Simulation summary

Compound & Space group & Case & Functional & Mean U by linear response [eV] & Mean V to the ligands by linear response [eV] & D share of the valence-band top by PBEsol+U+V [%] \\
\hline
alpha-Sr2CrO4 & I4/mmm & element: Cr & PBEsol+U+V & 7.11 & 1.51 & 4 \\